1. SiHCl3* → SiHCl2* + Cl* over Si-terminated NbSi2(10-12) in the presence of 3.9 CH3O per nm², 1.53 nm² surface supercell: RPBE//rev-vdW-DF2 (remark: it may split as it lands; the path may rise further; only an estimate, as no saddle converged; the reactant is unbound in this method, so this means little) activation barrier from the adsorbed reactant 0.65 eV
2. amorphous SiO2 with 4.1 OH per nm², band of the Hf-N stretch of N bonded to two C and Hf (one mode per cell) at the reacting site after the step (O)2Hf(NEtMe)2* + H2O → (O)2Hf(NEtMe)(OH)* + HNEtMe (earlier: Hf(NEtMe)4 binds at O-H and loses NEtMe as HNEtMe, then the grafted group loses NEtMe as HNEtMe to another O-H), 1.5 nm² cell: r2SCAN+rVV10 (remark: not checked against measurements; one small patch, and a learned potential made the glass; the product may have lower forms; less sure, as it couples to atoms that were held) infrared intensity (per cell, field normal to the surface) 0.2 km/mol
3. interstitial H in amorphous In-Si oxide (In:Si = 5:1), 155-atom sample no. 2, Fermi level at the conduction band minimum, against ½H2: hybrid DFT (HSE06) (remark: a learned potential made the glass; the activation energy is too high, to judge by measurements on In-Ga-Zn oxides) lowest formation energy plus long-range migration barrier (charge +1) -0.18 eV
4. (0001)-oriented wurtzite Zn0.67Mg0.33O between short-circuited vanadium-terminated VN(111) electrodes, 8 cation planes across the film, ordered cation sublattice with zigzag chains of the minority species, film's in-plane lattice imposed on NaCl-type VN, no domain walls: PBEsol on r2SCAN+rVV10 geometries (remark: the same calculation in r2SCAN+rVV10 missed its lab check; an electrode reconstructed; an interface reacted; carriers spilled into the film in r2SCAN+rVV10, so barriers and fields reflect a pinned band edge, not the interface; includes any change in the interface's bonding) change in the electron barrier on polarization switching (pointing away from the electrode minus toward it) -1.34 eV
5. AlSb [F-43m], lattice Al atom given an initial recoil energy, primary knock-on atom with 4 bonds to Sb, initial kinetic energy 15.7 eV, directed along [1 1 0.17], 28° from head-on with a bonded neighbor, aimed 0.5 Å wide of the Al atom 4.3 Å ahead, one 144-atom simulation at 0 K: HSE06 on r2SCAN geometries (remark: not checked against measurements) energy stored in the relaxed damage 2.66 eV
6. Mo3Si [Pm-3n], structure type Cr3Si, tensile axis ∥ [111], other σij = 0: DFT (PBEsol) (remark: not checked against measurements) engineering tensile strain at the peak stress 20 %
7. H-covered Ge(111) with one adatom bound to each topmost Ge, etch step (*Ge)SiHF2 + HF(g) + H2O(g) → *GeH + H2O(g) + SiHF3(g) (HF breaking the last Si-Ge back bond, with H2O as the proton's relay), 1.25 nm² supercell: RPBE//r2SCAN+rVV10 (remark: not checked against measurements) co-adsorption energy of both molecules before reaction (negative if bound) -0.12 eV
8. second transition state for In–N bond cleavage in In(OH)F(H2O)-NHIn(OH)2(H2O) (InN cluster model) by H3PO4 in aqueous solution, 3 further explicit waters, etchant at 1 mol/L, a path on which the metal first binds the new group; at this point: In-N breaks and H transfer: B3LYP-D4/C-PCM In-N distance (bond to the leaving group) 2.928 Å, magnitude of the imaginary frequency 177 cm-1
9. homogeneous gas-phase protolytic reaction between Ga(NH2)F2 and NH3 producing Ga(NH2)2F and HF: collision-limit rate theory on CCSD(T)//ωB97X-D3(BJ) (remark: the same calculation in ωB97M-V missed its lab check on rates; no saddle was found, and the real rate may be far lower; the pair may be trapped as a complex) log10 of an upper bound on the rate constant in cm³ molecule⁻¹ s⁻¹ (100 °C, high-pressure limit) -14.1, log10 of an upper bound on the rate constant in cm³ molecule⁻¹ s⁻¹ (200 °C, high-pressure limit) -12.9, log10 of an upper bound on the rate constant in cm³ molecule⁻¹ s⁻¹ (300 °C, high-pressure limit) -12.1, log10 of an upper bound on the rate constant in cm³ molecule⁻¹ s⁻¹ (400 °C, high-pressure limit) -11.5
10. a-In–Ga–Zn–O with cation ratio In:Ga:Zn = 3:1:2, O atom (bonded to 3 In and 1 Ga; 2.97 Å from the defect) at an O vacancy with one H 4.4 Å away (charge -1; as H on metal; the missing O was bonded to 3 In; the metals nearest to the vacant site are In at 1.5 Å, In at 2.2 Å, Ga at 2.5 Å, In at 2.7 Å and In at 3.5 Å): HSE06 on r2SCAN geometries (remark: such values missed their lab check; a learned potential made the glass; it may ionize in a larger cell; metals trap two of the electrons, and in HSE06 such forms are almost never as stable as charge +1; includes a lasting rearrangement of the glass) quadrupole coupling C_Q of ¹⁷O 2.89 MHz
11. diffusion of the pair of substitutional In and a vacancy on Al sites along the Σ3 (112)[1-10] symmetric tilt grain boundary in L12 Al3Sc: DFT (r2SCAN) (remark: not checked against measurements) migration barrier (along [1-10]) 1.25 eV, migration barrier (along [11-1]) 1.26 eV, migration barrier in the easiest direction minus the bulk's 0.11 eV, migration barrier in the easiest direction minus the bulk's, plus the segregation energy -0.42 eV
12. ferroelectric orthorhombic HfO2, nitrogen substituting for oxygen, O site, CN = 3 (Hf), d_avg = 2.10 Å, M = 1 μB (q = +2), 0 μB (q = +1), metastable at q = +2: HISS (remark: such values missed their lab check) vertical emission energy if radiative (electron capture at charge +2) 3.32 eV, vertical photoionization energy (electron release from charge +1) 6.35 eV, vertical emission energy if radiative (hole capture at charge +1) 0.62 eV, vertical photoionization energy (hole release from charge +2) 3.64 eV
13. interstitial O atom close to the interface of amorphous HfO2 with single-layer WS2, site in a-HfO2 at 3.7 Å from interface no. 2, coordinated by 2 Hf in the 0 state and by 4 Hf in the -2 state: TASK (remark: one site in one model; a metastable level in HSE06; the defect moves or rebonds away from this site; its depth differs with its charge; the same calculation in HSE06 missed its lab check) transition level above valence band of monolayer WS2 (0/-1) 1.05 eV
14. a-In–Ga–Zn–O with cation ratio In:Ga:Zn = 10:1:1, O atom (bonded to 3 In and 1 Zn; 3.24 Å from the defect) at interstitial H (charge -1; as H on metal; nearest metals In at 1.9 Å, In at 2.2 Å, Ga at 2.9 Å, Zn at 2.9 Å and In at 3.1 Å): DFT (r2SCAN) (remark: such values missed their lab check; a learned potential made the glass; usually not the lowest form at this charge) quadrupole coupling C_Q of ¹⁷O -1.75 MHz, field-gradient asymmetry η 0.59
15. single Zr-for-Ti substitution 1.1 Å under the mixed Si–Ti termination of Ti5Si3(0001): rev-vdW-DF2 height of Zr above the clean surface's top atoms -1.05 Å, displacement of Zr from the lattice site 0.08 Å, distance from Zr to the nearest Si 2.66 Å, distance from Zr to the nearest Ti 2.83 Å, Bader charge of Zr 1.11 e, largest displacement of a host atom 0.14 Å
16. individual C atom on the (100) surface of Ir: RPBE (remark: the same calculation in r2SCAN+rVV10 missed its lab check on barriers) hopping diffusion barrier in the easiest direction 0.936 eV
17. *CH3N(CH3)CH2CH2NCH3 → *CH3N(CH3)CH2CHNCH3 + *H on NiAl(100) (Al-terminated): rev-vdW-DF2 (remark: this method missed its lab check) activation barrier from the adsorbed reactant 0.88 eV
18. amorphous In-Ga mixed oxide with a molar In-to-Ga ratio of 2:1, O atom (neighbours Ga at 1.85 Å (which has 4 O), In at 2.14 Å (5 O), In at 2.32 Å (6 O), In at 2.33 Å (6 O)), undefected host, quenched structure no. 6: LAK ΔSCF on r2SCAN geometries (remark: not checked against measurements; a learned potential made the glass) core-level O 1s binding-energy shift (relative to its element's mean in the defect-free film) 0.16 eV
19. gaseous PbCl3, name: lead trichloride: binary-encounter-Bethe (BEB) theory on G0W0 levels//ωB97X-D3(BJ) (remark: not checked against measurements; too low, as an outer core shell is left out) electron energy at the peak of the ionization cross section 64 eV
20. a-HfO2-coated a-InGa3Zn2O8, O vacancy with added 2 F (charge 0; 0.2 Å into the amorphous HfO2 from the interface; nearest its centre are F at 1.1 Å, F at 1.3 Å and Hf at 1.9 Å) in a stack: PBEsol on HSE06 geometries (remark: atoms' shifts narrowly missed their lab check; one small model of the interface; includes a wider rearrangement of the stack; a lower structure may be missing) initial-state Hf 4f binding-energy shift caused by the defect (one atom 1.9 Å from the defect's centre) 0.07 eV, initial-state Hf 4f binding-energy shift caused by the defect (one atom 2.0 Å from the defect's centre) 0.41 eV, initial-state O 1s binding-energy shift caused by the defect (one atom 2.3 Å from the defect's centre) -0.21 eV, initial-state O 1s binding-energy shift caused by the defect (one atom 2.6 Å from the defect's centre) 0.25 eV, initial-state In 3d binding-energy shift caused by the defect (one atom 2.6 Å from the defect's centre) 0.34 eV, initial-state O 1s binding-energy shift caused by the defect (one atom 2.8 Å from the defect's centre) 0.20 eV
21. wurtzite AlN [P6_3mc], lithium substituting for aluminum next to lithium substituting for aluminum, charge -1, spin 1/2, about C1 symmetry, nucleus: Al with 4 N at 1.85 to 1.95 Å, 1.95 Å from the atom with the most spin: hybrid DFT (HSE06) (remark: the ground state is unsure; the isotropic part lacks core polarization) isotropic ²⁷Al hyperfine coupling a -9.01 MHz, axial ²⁷Al hyperfine coupling b (A∥ = a + 2b) 1.94 MHz
22. zinc-blende SiC, beryllium substituting for silicon, total spin moment of 2 μB in the 0 charge state and 1 μB in the -1 charge state: HISS (remark: the spin is unsure; the carrier changes its orbital on the way; from an extrapolated curve; such barriers missed their lab check, and real ones can be far lower) classical capture barrier from the configuration-coordinate curves (electron capture at charge 0) 0.44 eV, classical capture barrier from the configuration-coordinate curves (hole capture at charge -1) 0.02 eV
23. cleavage of Si-C in Si(OH)F2-CH2SiH3 by 2 HF (aq), cluster model of SiC or SiCO, 3 additional explicit water molecules, 1 M preassociated etchant, associative pathway: ωB97M-V/C-PCM//B3LYP-D4 (remark: this method missed its lab check) Gibbs energy of the product complex relative to the separated reactants (25 °C) -79.1 kJ/mol
24. gas-phase dissociation AsH(NEtMe)2 → As(NEtMe)2 + H: ωB97M-V//ωB97X-D3(BJ) (remark: not checked against measurements) bond dissociation energy at 0 K 2.86 eV
25. clean (110) surface of In0.5Ga0.5As, recoil ejection of Ga from the surface, Ga recoil of 7.027 eV, one trajectory, polar 25° from the outward normal, azimuth random among open directions, Ga 0.84 Å below the topmost atom with 3 bonds to surface As atoms, 1.46 nm² cell, 0 K: r2SCAN molecular dynamics gain in potential energy (at 13.35 fs) 0.59 eV, gain in potential energy (at 26.7 fs) 1.83 eV, gain in potential energy (at 44.28 fs) 2.65 eV, gain in potential energy (at 60.37 fs) 3.03 eV, gain in potential energy (at 77.48 fs) 3.51 eV, gain in potential energy (at 99.28 fs) 4.04 eV
26. initially bare ZrN(100), after adsorbing 1.2 O per nm², reaction H2O(g) → O(surface) + H2(g), 0.84 nm² cell: RPBE//r2SCAN+rVV10 (remark: not checked against measurements; a rebuilt layer, which a real surface needn't reach) mean reaction energy (from zero up to this coverage) -0.86 eV
27. gaseous ZrH3, name: zirconium trihydride: binary-encounter-Bethe (BEB) theory on G0W0 levels//ωB97X-D3(BJ) (remark: not checked against measurements) total electron-impact ionization cross section at 50 eV 7.29 Å², total electron-impact ionization cross section at 70 eV 7.23 Å², total electron-impact ionization cross section at 100 eV 6.70 Å², total electron-impact ionization cross section at 200 eV 5.01 Å², total electron-impact ionization cross section at 500 eV 2.82 Å², total electron-impact ionization cross section at 1000 eV 1.69 Å²
28. bulk ZnSe (F-43m) in which 1.56% of the zinc sites are occupied by gallium (impurity density 3.4×10²⁰ cm⁻³), periodic neutral impurities, r2SCAN lattice of the undoped host, spin-orbit coupling neglected: DFT (r2SCAN) (remark: the same calculation in HSE06 missed its lab check) calculated change in the band gap on doping (between the host-like band edges) -0.083 eV
29. zinc-blende GaAs [F-43m], Ga on As's site next to N on As's site, charge +1, spin 1/2, about C1 symmetry, nucleus: Ga with 1 N at 2.03 Å, 1 Ga at 2.46 Å and 2 As at 2.54 to 2.58 Å, 2.46 Å from the atom with the most spin: hybrid DFT (HSE06) (remark: rough, as it's sensitive to the k-mesh; the isotropic part lacks core polarization) principal ⁶⁹Ga hyperfine value (smallest in size) 26.4 MHz, principal ⁶⁹Ga hyperfine value (middle in size) 29.8 MHz, principal ⁶⁹Ga hyperfine value (largest in size) 72.0 MHz
30. antipolar orthorhombic (Pbca) ZrO2 with Y on 3.12% of the cation sites, Gd on 3.12% of the cation sites and compensating vacancies on 1.56% of the O sites, stress-free, one quasi-random Zr30YGdO63 cell: DFT (LDA) (remark: not checked against measurements) energy relative to the polar Pca21 phase -8.4 meV per formula unit
31. niobium impurity at the CSL Σ3 (112)[1-10] symmetric tilt boundary in face-centred cubic rhodium, Γ = 1/0.71 atoms/nm²: RPBE (remark: only its sign in r2SCAN was checked against measurements) Rice-Wang change in the work of separation per solute atom (negative if embrittling) (solute at its most stable site on either fracture surface) -0.33 eV
32. Nb at Hf's lattice site in an m-HfO2(010) stack between Mo(110) electrodes, mixed Mo/O site (1 Mo, 5 O), 2.4 Å from the electrode's outermost plane at interface 1, 9.4×10¹³ cm⁻²: LAK (remark: one site in one model; includes another atom's leaving its site; not checked against measurements) formation energy at the electrode's Fermi level (against bcc Nb and hcp Hf) 2.00 eV